Crystal; Method; Barrier height for holes going from the film to the substrate [eV]; Barrier height for electrons going from the substrate to the film [eV]
MgGeN2(100)/Ca2GeO4(100) interface; r2SCAN+rVV10 with HSE06 band edges; 1.78; 0.50
F-43m BP(110) on P63/m Si3N4(10-10); r2SCAN+rVV10 with HSE06 band edges; 1.31; -2.53